With PBEsol + SOC, we obtain for Li3Pb (space group Fm-3m, no. 225) a transition temperature T_c calculated with μ* set to 0.10 of 0.96 K and a transition temperature T_c calculated with μ* set to 0.16 of 0.24 K.
With r²SCAN, we obtain for Cs2KCuF6 (space group Fm-3m, no. 225) (calculated at 300 K) a cutoff frequency for 50% of the phonon heat transport of 42 cm⁻¹ and a cutoff frequency for 90% of the phonon heat transport of 103 cm⁻¹.
With r2SCAN+U, we obtain for Mn2FeO5 (space group Cmcm, no. 63) an atomic volume of 11 A^3/atom.
Calculations on holes in BaHf(AsO4)2 (space group C2/m) with r2SCAN + SOC yield a Seebeck coefficient α for a doping density of 1e+18/cm³ at 300 K of 727 uV/K, a Seebeck coefficient α for a doping density of 1e+19/cm³ at 300 K of 529 uV/K, a Seebeck coefficient α for a doping density of 1e+20/cm³ at 300 K of 332 uV/K and a Seebeck coefficient α for a doping density of 1e+21/cm³ at 300 K of 141 uV/K.
Calculations on holes in BaSiO3 (space group C2/c) with HSE06 + SOC (remark: The holes are so heavy that they may hop rather than move in bands, which the calculation assumes) yield a Seebeck coefficient α for a doping density of 1e+18/cm³ at 600 K of 788 uV/K, a Seebeck coefficient α for a doping density of 1e+19/cm³ at 600 K of 590 uV/K, a Seebeck coefficient α for a doping density of 1e+20/cm³ at 600 K of 392 uV/K and a Seebeck coefficient α for a doping density of 1e+21/cm³ at 600 K of 198 uV/K.
Calculations on KLiS (space group P4/nmm, no. 129) (calculated at 600 K) with r²SCAN yield a κ_L of 1.6 W/m·K, an isotopically pure lattice thermal conductivity of 1.6 W/m·K, a phonon thermal conductivity for a grain size of 100 nm of 1.4 W/m·K, a lattice thermal diffusivity of 0.87 mm²/s, a ρc_v of 1.87 MJ/(m³ K) and a mode-heat-capacity-weighted average anharmonic linewidth as a percentage of frequency of 7.6.
Calculations on InPO4 (space group Pnma) (at 600 K) with r²SCAN yield a third- to second-order force ratio F_3/F_2 in percent at classical thermal displacements of 18, a percentage of the inverse lifetime of heat-carrying phonons due to four-phonon collisions of 17 and a percentage of κ_lat carried by phonon coherences of 22.
Calculations on MgMn2(BO3)2 (space group R-3, no. 148) (calculated at 300 K) with r2SCAN+U yield a lattice thermal conductivity (κ_l) along [100] of 4.6 W/m·K, a κ_L,b of 4.6 W/m·K and a lattice thermal conductivity along the c axis of 4.6 W/m·K.
With HSE06 + SOC, we obtain for p-type transport in InB5O8(OH)2 (space group C2, no. 5) (remark: The holes are so heavy that they may hop rather than move in bands, which the calculation assumes) a (PF/τ)_max (300 K) of 13 ×10¹⁰ W/(m K² s), a (PF/τ)_max (600 K) of 14 ×10¹⁰ W/(m K² s) and a (PF/τ)_max (900 K) of 15 ×10¹⁰ W/(m K² s).
With r2SCAN+rVV10, we obtain for Ba2Ca2SbAsO (space group I4mm, no. 107) (calculated at 600 K) a 50% quantile of the κ_L-weighted phonon frequency distribution for a 100 nm grain size of 53 cm⁻¹ and a 90% quantile of the κ_L-weighted phonon frequency distribution for a 100 nm grain size of 212 cm⁻¹.
Calculations on Be2GeSiP4 (space group I-4, no. 82) with r²SCAN yield a position of the strongest Raman peak of 341 cm⁻¹, a percentage contribution of the strongest mode to the total integrated Raman intensity of 23, a scattering efficiency of the most intense Raman band of 1800 ×10⁻⁹ per cm per sr, a total Raman scattering efficiency of 7800 ×10⁻⁹ per cm per sr and an average electronic permittivity ε_el of 9.15.
With r2SCAN + SOC, we obtain for p-type transport in α-barium fluorozirconate (remark: The holes are so heavy that they may hop rather than move in bands, which the calculation assumes) a Seebeck coefficient α for a doping density of 1e+18/cm³ at 600 K of 830 uV/K, a Seebeck coefficient α for a doping density of 1e+19/cm³ at 600 K of 632 uV/K, a Seebeck coefficient α for a doping density of 1e+20/cm³ at 600 K of 434 uV/K and a Seebeck coefficient α for a doping density of 1e+21/cm³ at 600 K of 236 uV/K.
With r2SCAN + SOC, we obtain for p-type transport in RbInW2O8 (space group P-3m1, no. 164) a Seebeck coefficient α for a doping density of 1e+18/cm³ at 600 K of 822 uV/K, a Seebeck coefficient α for a doping density of 1e+19/cm³ at 600 K of 623 uV/K, a Seebeck coefficient α for a doping density of 1e+20/cm³ at 600 K of 425 uV/K and a Seebeck coefficient α for a doping density of 1e+21/cm³ at 600 K of 226 uV/K.
With HSE06 + SOC, we obtain for negative charge carriers (e⁻) in cuprous azide (space group I41/amd, no. 141) a Seebeck coefficient α for a doping density of 1e+18/cm³ at 300 K of -400 uV/K, a Seebeck coefficient α for a doping density of 1e+19/cm³ at 300 K of -212 uV/K, a Seebeck coefficient α for a doping density of 1e+20/cm³ at 300 K of -96 uV/K and a Seebeck coefficient α for a doping density of 1e+21/cm³ at 300 K of -62 uV/K.
With r²SCAN, we obtain for Na2PtS2 (space group Cmc21, no. 36) a S a-axis RMS displacement at 298 K of 0.087 Å, a r.m.s. amplitude of vibration of sulfur parallel to the b axis at 298 K of 0.115 Å and a u_rms,∥c(S, 298 K) of 0.102 Å.
Calculations on Ca2HfMoO6 (space group P21/c, no. 14) with r2SCAN+U yield a Ca a-axis RMS displacement at 298 K of 0.082 Å, a r.m.s. amplitude of vibration of calcium parallel to the b axis at 298 K of 0.078 Å, a u_rms,∥c(Ca, 298 K) of 0.088 Å, a Hf a-axis RMS displacement at 298 K of 0.058 Å, a r.m.s. amplitude of vibration of hafnium parallel to the b axis at 298 K of 0.054 Å and a u_rms,∥c(Hf, 298 K) of 0.057 Å.
Calculations on ErCrTeO6 (space group P-31c) with r2SCAN+U yield an average second-order on-site IFC of Er atoms of 191 N/m, an average second-order on-site IFC of Cr atoms of 404 N/m, an average second-order on-site IFC of Te atoms of 755 N/m and an average second-order on-site IFC of O atoms of 241 N/m.
Calculations on Nd2HfS5 (space group Pnma, no. 62) with r²SCAN yield a Nd phonon band center of 113 cm⁻¹, a Hf phonon band center of 116 cm⁻¹ and a S phonon band center of 245 cm⁻¹.
With r2SCAN+U, we obtain for ZnFe(PO4)2 (space group P21/m) a Zn phonon band center of 170 cm⁻¹, a Fe phonon band center of 233 cm⁻¹, a P phonon band center of 573 cm⁻¹ and an O phonon band center of 489 cm⁻¹.
With r²SCAN, we obtain for Ho3TaO7 (space group C2221, no. 20) a Ho phonon band center of 135 cm⁻¹, a Ta phonon band center of 183 cm⁻¹ and an O phonon band center of 432 cm⁻¹.
Calculations on Mg2TaN3 (space group Cmc21, no. 36) with r²SCAN (remark: signs depend on the cell's orientation) yield a piezoelectric strain tensor component d15 of -2.4 pC/N, a piezoelectric strain tensor component d24 of -2.8 pC/N, a piezoelectric strain tensor component d31 of -7.4 pC/N, a piezoelectric strain tensor component d32 of -11.1 pC/N and a piezoelectric strain tensor component d33 of 24.5 pC/N.
Calculations on SrIn2As2O7 (space group R32) with r²SCAN (remark: has imaginary modes; without LO-TO splitting) yield a top zone-centre optical mode of 865 cm⁻¹.
With r2SCAN+U, we obtain for MnSi(BO3)2 (space group R-3, no. 148) a u_rms,∥c(Mn, 298 K) of 0.072 Å, an rms displacement of Mn perpendicular to c at 298 K of 0.076 Å, a u_rms,∥c(Si, 298 K) of 0.061 Å, an rms displacement of Si perpendicular to c at 298 K of 0.052 Å, a u_rms,∥c(B, 298 K) of 0.072 Å and an rms displacement of B perpendicular to c at 298 K of 0.058 Å.
With r²SCAN, we obtain for Ca4TaN4 (space group P-1, no. 2) (calculated at 300 K) a lattice contribution to the thermal conductivity along a within one grain of size 100 nm of 3.4 W/m·K, a b-axis lattice thermal conductivity of a single 100 nm grain of 3.2 W/m·K and a c-axis lattice thermal conductivity of a single 100 nm grain of 3.0 W/m·K.
Calculations on LiCu2BP2O8(OH)2 (space group C2/c, no. 15) with r²SCAN yield a Li a-axis RMS displacement at 298 K of 0.161 Å, a r.m.s. amplitude of vibration of lithium parallel to the b axis at 298 K of 0.132 Å, a u_rms,∥c(Li, 298 K) of 0.177 Å, a Cu a-axis RMS displacement at 298 K of 0.100 Å, a r.m.s. amplitude of vibration of copper parallel to the b axis at 298 K of 0.081 Å and a u_rms,∥c(Cu, 298 K) of 0.074 Å.
Calculations on holes in C6H4N10S2Zn (space group C2/c) with r2SCAN + SOC (remark: The undoped crystal's own electrons and holes change the coefficient by 10 μV/K or more up to 10¹⁸ per cm³ at 900 K, and the second set's often at heavier doping and lower temperature too. Those values hang on the gap, and on giving electrons and holes the same relaxation time. r2SCAN usually makes a gap too narrow. HSE06 gives these bands a gap of 2.39 eV; The holes are so heavy that they may hop rather than move in bands, which the calculation assumes) yield a Seebeck coefficient α for a doping density of 1e+18/cm³ at 300 K of 726 uV/K, a Seebeck coefficient α for a doping density of 1e+19/cm³ at 300 K of 528 uV/K, a Seebeck coefficient α for a doping density of 1e+20/cm³ at 300 K of 330 uV/K and a Seebeck coefficient α for a doping density of 1e+21/cm³ at 300 K of 138 uV/K.
With HSE, we obtain for Pb3Mn5V2O16 (space group P-3m1, no. 164) an electronic part of the relative permittivity (ε_el) of 6.03, a refraction index of 2.46, a birefringence of 0.146, a sub-bandgap reflectance of 0.178 and an electronic polarizability of 48.5 Å³ per formula unit.
Experiment gives Gd2Ti2O7 (Fd-3m) a refractive index of 2.34 (film, approximate). Calculations on gadolinium titanate (space group C2/m, no. 12) with HSE yield an electronic part of the relative permittivity (ε_el) of 3.67, a refraction index of 1.92, a birefringence of 0.049, a sub-bandgap reflectance of 0.099 and an electronic polarizability of 18.8 Å³ per formula unit.
With r²SCAN, we obtain for CuV3O8 (space group P-1) a phonon free energy at 50 K of 73 meV/atom, a phonon free energy at 100 K of 72 meV/atom, a phonon free energy at 200 K of 64 meV/atom, a phonon free energy at 298 K of 48 meV/atom, a phonon free energy at 600 K of -34 meV/atom and a phonon free energy at 1000 K of -197 meV/atom.
With r2SCAN+rVV10, we obtain for Mn(SeO4)2 (space group C2/m) a constant-volume specific heat capacity at 298 K of 0.570 kJ/(kg K).
Calculations on scheelite lithium yttrium fluoride with r²SCAN yield an average LO phonon energy of 58 meV.
Calculations on WMn2B4 (space group Immm) with r²SCAN yield a phonon cutoff frequency of 827 cm⁻¹, a mean vibrational frequency of 441 cm⁻¹, a T_D derived from the average phonon frequency of 847 K, a largest phonon band gap of 107 cm⁻¹, a ZPVE of 82.1 meV/atom and a constant-volume specific heat capacity at 298 K of 0.354 kJ/(kg K).